Simulation summary

Task: estimate the r2SCAN+rVV10 result for ThSe (Fm-3m).
Answer: absorptive part of the interband relative permittivity at 3 eV 5.7 and absorptive part of the interband relative permittivity at 5 eV 5.4

Task: estimate the r2SCAN result for InZn₃Ag₃ (P6₃/m).
Answer: absorptive part of the interband relative permittivity at 0.5 eV 129, absorptive part of the interband relative permittivity at 0.75 eV 59, absorptive part of the interband relative permittivity at 1 eV 30, absorptive part of the interband relative permittivity at 1.25 eV 16, absorptive part of the interband relative permittivity at 1.5 eV 13 and absorptive part of the interband relative permittivity at 2 eV 21

Task: estimate the r2SCAN result for Ga₄Au₃Sr₂Sb (P4̄m2).
Answer: absorptive part of the interband relative permittivity at 3 eV 13 and absorptive part of the interband relative permittivity at 5 eV 4.8

Q: What does r2SCAN+rVV10 give for AuLa₅Te₄ (I4/m)?
A: The absorptive part of the interband relative permittivity at 0.5 eV is 42, the absorptive part of the interband relative permittivity at 0.75 eV is 41, the absorptive part of the interband relative permittivity at 1 eV is 28, the absorptive part of the interband relative permittivity at 1.25 eV is 14, the absorptive part of the interband relative permittivity at 1.5 eV is 8.7 and the absorptive part of the interband relative permittivity at 2 eV is 3.7.

Task: estimate the r2SCAN result for TiTaZn4 (F-43m).
Answer: absorptive part of the interband relative permittivity at 3 eV 13 and absorptive part of the interband relative permittivity at 5 eV 7.7

Q: What does r2SCAN give for MoTiB (Cmcm)?
A: The absorptive part of the interband relative permittivity at 0.5 eV is 31, the absorptive part of the interband relative permittivity at 0.75 eV is 32, the absorptive part of the interband relative permittivity at 1 eV is 27, the absorptive part of the interband relative permittivity at 1.25 eV is 31, the absorptive part of the interband relative permittivity at 1.5 eV is 31 and the absorptive part of the interband relative permittivity at 2 eV is 26.

Task: estimate the r2SCAN result for AgCuY (P2₁/c).
Answer: absorptive part of the interband relative permittivity at 3 eV 7.5 and absorptive part of the interband relative permittivity at 5 eV 4.8

Task: estimate the r2SCAN result for Bi₄Pd₁₅Sb (P4/mmm).
Answer: absorptive part of the interband relative permittivity at 0.5 eV 42, absorptive part of the interband relative permittivity at 0.75 eV 22, absorptive part of the interband relative permittivity at 1 eV 22, absorptive part of the interband relative permittivity at 1.25 eV 19, absorptive part of the interband relative permittivity at 1.5 eV 28 and absorptive part of the interband relative permittivity at 2 eV 34